- Al2Fe3Si3 in P-1, no. 2, Na_{Fe} (8-fold site), site fraction 1/18: r2SCAN (remark: doubtful) lattice constant a 4.589 Å, lattice constant b 6.321 Å, lattice constant c 7.481 Å, mean distance from the doped site to its 8 nearest neighbours 2.585 Å, change in volume per atom 2.627 %
- Al2N8Sn3Zn3 in P-4, no. 81, Ga_{Al} (site 2 of 2), site fraction 1/4: r2SCAN lattice constant a 4.676 Å, lattice constant c 9.324 Å, mean distance from the doped site to its 4 nearest neighbours 1.958 Å, change in volume per atom 0.560 %
- Ge2SnTe3 in Cm, no. 8: r2SCAN lattice constant a 7.903 Å, lattice constant b 4.278 Å, lattice constant c 21.18 Å
- MoV4 in R-3m, no. 166: r2SCAN lattice constant a 4.255 Å, lattice constant c 13.10 Å, density 7.269 g/cm³, mean distance to the nearest neighbour 2.580 Å, shortest distance between two atoms 2.563 Å
- GeY2 in P31m, no. 157: r2SCAN lattice constant a 7.920 Å, lattice constant c 4.269 Å
- K2PtBr4 in P4/mmm, Se substituting for Br, 1 in 16: HSE06 lattice constant a 7.515 Å, lattice constant c 4.391 Å, mean distance from the doped site to its nearest neighbour 2.341 Å, change in volume per atom 0.330 %
- Ti7C2N5 in R-3m, P substituting for N (site 3 of 3), 20% P: r2SCAN lattice constant a 3.059 Å, lattice constant c 54.06 Å, mean distance from the doped site to its 6 nearest neighbours 2.504 Å, change in volume per atom 7.956 %
- ordered CdS0.5Se0.5 in P-1, no. 2, Br_{S} (site 1 of 2), site fraction 1/9: PBEsol lattice constant a 3.913 Å, lattice constant b 7.838 Å, lattice constant c 8.771 Å, mean distance from the doped site to its 6 nearest neighbours 2.916 Å, change in volume per atom 1.289 %